The band of the symmetric C-H stretch of CH3 bonded to O (3 modes per cell) at the reacting site before the step O-Hf(OMe)3* → O-HfH(OMe)2* + H2C=O (earlier: Hf(OMe)4 monomer binds at O-H and loses OMe as MeOH) on α-cristobalite SiO2(101) with 4.9 single silanols per nm² (1.6 nm² cell) was studied in rev-vdW-DF2 (remark: not checked against measurements), where its IR intensity per cell with the field normal to the surface equals 81 km/mol.